Computed values

Task: estimate the GFN1-xTB (tight binding) result for WMoS2Se2 (#156).
Answer: volume 18.1 Å³ per atom

Q: What does DFT-PBE give for CaCdGeP2 (#186) (under uniaxial strain of +2% in the [11-20] direction)?
A: The volume is 24.4 Å³ per atom.

Q: What does DFT (r2SCAN) give for a sheet of Al6TeSe3S2 (remark: doubtful)?
A: The electron affinity is 3.78 eV.

Task: estimate the DFT-PBEsol result for InGa5P6 (#156).
Answer: computed band gap 0.85 eV

Q: What does PW91 give for rock-salt scandium nitride (#225) (under uniaxial strain of +1% in the [001] direction)?
A: The density of states within about 0.2 eV of the Fermi level is 0.022 states/eV per atom.

Task: estimate the DFT (LDA) result for InGa2AlO6 (#146).
Answer: mean electron mass 0.24 electron masses

As measured, SnO2 (phase not stated) has a band gap of 3.5 eV (before swift heavy ion irradiation).
Task: estimate the GW (G0W0@PBE) result for tin dioxide (SnO2) (#137).
Answer: computed band gap 1.41 eV

Q: What does r²SCAN+D3(BJ)-ATM give for tetragonal potassium niobate (under uniaxial strain of -0.75% in the [110] direction) (remark: doubtful)?
A: The hole mass (harmonic mean over directions) is 1.484 m_e.

Q: What does MACE-MPA-0+D3(BJ) (machine-learned potential) give for hafnium titanate (HfTiO4) (#7) (under uniaxial strain of -1% in the [100] direction)?
A: The volume is 10.8 Å³ per atom.

Q: What does DFT (LDA) give for calcium ruthenium trioxide (CaRuO3) (#221) (same cell size and shape as CaSnO3)?
A: The density of states within about 0.2 eV of the Fermi level is 0.706 states/eV per atom, the spin polarisation near the Fermi level is 14.61 % and the largest spin moment on one atom is 1.018 μB.

Q: What does DFT-PBE give for Cd5Pb3Te8 (#8)?
A: The density is 6.114 g/cm³, the mean distance to the nearest neighbour is 2.901 Å, the lattice constant a is 32.38 Å, the lattice constant b is 4.706 Å, the lattice constant c is 7.881 Å and the β of the conventional cell is 94.20 °.

Task: estimate the DFT-PBEsol result for CdZnSeTe (#156) (remark: without LO-TO splitting).
Answer: top optical phonon 206 cm⁻¹